First-principles data

Calculations on Zn4S3Te (R3m) (-4.5% uniaxial strain along [0001], other dimensions held) with hybrid DFT (HSE06) yield a computed lowest direct band-gap energy E_dir of 1.437 eV, an energy relative to the unstrained structure of 18.20 meV per atom and a uniaxial stress (+ tensile, − compressive) of -5.974 GPa. With AM05+SOC, we obtain for TiCrNiAl (F-43m) (-1.2% uniaxial strain along [001]) a mean density of states in a window of roughly ±0.2 eV centred on E_F of 1.803 states/eV per atom, a largest local magnetic moment (spin contribution) of 1.553 μ_B and a magnitude of the largest atomic orbital magnetic moment of 0.021 μ_B. Calculations on Ca3PbF8 (Pm-3m) (+1.6% biaxial strain in the (001) plane) with PET-OMAD-S (machine-learned potential) yield an energy relative to the unstrained structure of 3.504 meV per atom and a mean in-plane stress σ_∥ (positive = tensile) of 2.428 GPa. Calculations on Bi4O7 (P-1) (+1% biaxial strain in the (001) plane) with DFT (PBEsol) (remark: doubtful) yield a static k value of 39.3.